First-principles data

| Formula | Symmetry | Case | Method | Remark | Result |
|---|---|---|---|---|---|
| Ba2BiTaO6 | C2/m | +1% uniaxial strain parallel to [100] | DFT-PBEsol | - | longest O bond length in the first coordination shell 2.000 angstrom; avg. transverse strain εT -0.290 % |
| TiSnPt10P2 | I4/mmm | - | PET-MAD-S 1.6 (machine-learned potential) | without LO-TO splitting | highest Γ-point phonon frequency 326 cm⁻¹ |
| MoNbAs3 | C2/m | -1.6% equibiaxial strain in (100) | PET-OMAD-S (machine-learned potential) | - | volume 17.4 Å3/atom |
| HfV2C | Cmcm | - | MACE-MPA-0 (machine-learned potential) | without LO-TO splitting | highest Γ-point phonon frequency 407 cm⁻¹ |
| Co4AuSn5 | P4/mmm | fixed Co4AuGa5 cell | DFT-r2SCAN | - | total magnetic moment per atom 0.14 μB/atom |
| Ge6Se5Te | C2/m | at 2 GPa | r2SCANh | - | calculated Eg^dir 0.262 eV |
| SnI3 | R-3 | - | DFT (LDA) | - | volume 42.1 Å3/atom |
| HfTa2CrC4 | C2/m | - | DFT-PBEsol | - | volume 10.7 Å3/atom |
| GeNiSi | Pnma | - | DFT-r2SCAN | - | crystal density 6.276 g/cc; average nearest-neighbour interatomic distance 2.332 angstrom; a-axis lattice constant 6.215 angstrom; cell parameter along the b axis 4.350 angstrom; lattice parameter c 6.241 angstrom; average distance from the Ni site to its 10 nearest neighbors 2.703 angstrom |
| MoS2 | P42/mnm | - | PBEsol+SOC | - | density of states within about 0.2 eV of the Fermi energy 0.635 states/eV per atom |
| LiLa2AuO2S2 | P-4m2 | - | TM | - | hole effective mass mh* harmonically averaged over directions 0.635 m0 |
| Sn5SSe3Te | I4mm | +2% uniaxial strain along [001] | DFT-r2SCAN | - | strain energy 2.169 meV atom⁻¹; uniaxial stress (+ tensile, − compressive) 1.183 GPa |
| ordered CsCuCdSe1.5S0.5 | Cm | [100] axis strained by +2.25%, remaining dimensions unchanged | DFT-PBEsol | - | CBM effective mass 0.28 m0 |
| GeSc2S4 | I-4m2 | - | PET-OMAD-S (machine-learned potential) | - | heat of formation -1.42 eV per atom |
| ordered ZrPtSi0.25Ge0.75 | Pm | - | vdW-DF2 | - | density of states within about 0.4 eV of the Fermi energy 0.300 states/eV per atom |
| AuBSe2 | I-42d | - | DFT-PBEsol | without LO-TO splitting | highest Γ-point phonon frequency 557 cm⁻¹ |